Calculated properties

When SrHOI (P63mc) is calculated with DFT (PBEsol), the hole effective mass m_h* harmonically averaged over directions is 0.797 m₀, the Voigt–Reuss–Hill shear modulus is 13.51 GPa, the VRH-averaged elastic modulus E is 35.78 GPa, the elastic stiffness coefficient c11 is 60.74 GPa and the elastic stiffness coefficient c12 is 27.36 GPa.
We ran r2SCAN+rVV10 on IrNiCu2Ag3 (Cm) (remark: doubtful: it includes the strain energy of another functional's geometry) and found that its formation energy per atom is 0.29 eV/atom.
We ran r2SCAN meta-GGA on Co2Al3 (R-3m) and found that its formation energy per atom is -0.16 eV/atom.
When bismuth cuprate (100) (I4/mmm) (7.8 Å thick film) is calculated with r2SCAN meta-GGA, the density of states N(E) averaged over approximately E_F ± 0.2 eV is 0.351 states/eV per atom.
When NbRh4Al5 (P4/mmm) is calculated with HISS, the density of states N(E) averaged over approximately E_F ± 0.2 eV is 0.220 states/eV per atom.
When Cu substituting for Pt (CuPt) (12-fold site) in Ti5Pt3 (P-4m2) (substituted fraction x = 1/12) is calculated with r2SCAN+rVV10, the density of states N(E) averaged over approximately E_F ± 0.4 eV is 0.798 states/eV per atom.
When niobium diphosphide (010) (C2/m) (8.1 Å thick film) is calculated with r2SCAN meta-GGA, the average nearest-neighbor distance ⟨d_NN⟩ is 2.400 angstrom, the film thickness (nucleus to nucleus) is 6.654 angstrom and the smallest interatomic separation is 2.148 angstrom.
We ran HSE06 hybrid DFT on neutral antisite Bi on the Rh sublattice (BiRh) in RhPt2Bi4 (C2/m) (28-atom supercell) and found that its density of states N(E) averaged over approximately E_F ± 0.4 eV is 0.411 states/eV per atom.
When zirconium(IV) oxide (010) (C2/m) (7.4 Å thick film) is calculated with DFT (PBEsol), the ionisation energy is 6.24 eV.
When neutral antisite Y on the Ir sublattice (YIr) in SrYIr4 (F-43m) (24-atom supercell) is calculated with vdW-DF3-opt1, the density of states N(E) averaged over approximately E_F ± 0.4 eV is 0.715 states/eV per atom.
When Pd substituting for Au (PdAu) (8-fold site) in CaAu5 (P6/mmm) (substituted fraction x = 1/30) is calculated with r2SCAN meta-GGA (remark: doubtful), the substitution energy E_sub is -0.49 eV.
We ran HISS on Y8CoIr3Pd2 (Pm) and found that its density of states N(E) averaged over approximately E_F ± 0.4 eV is 0.416 states/eV per atom and its formation energy referenced to the R-3m phases of Y4Ir2Pd and Y4Co2Pd is 1.794 meV atom⁻¹.
We ran DFT (PBEsol) on the (100) surface of Pd5Te (Cmmm) (8.1 Å film) and found that its density of states N(E) averaged over approximately E_F ± 0.2 eV is 0.932 states/eV per atom.
We ran PET-OMAD-S (machine-learned potential) on Hf substituting for Ta in Ta3Zn2N (P4132) (1 in 12) and found that its substitution energy E_sub is -0.33 eV.
When FeCo2Ni2 (P-1) is calculated with DFT (PBEsol), the density of states N(E) averaged over approximately E_F ± 0.4 eV is 1.151 states/eV per atom, the spin polarization near E_F is -53.90 % and the highest spin moment of any atom is 2.473 μB.
We ran N12 on Cd substituting for Ca (CdCa) in Ca2PdAu (P4/mmm) (substituted fraction x = 1/16) and found that its density of states N(E) averaged over approximately E_F ± 0.4 eV is 0.442 states/eV per atom.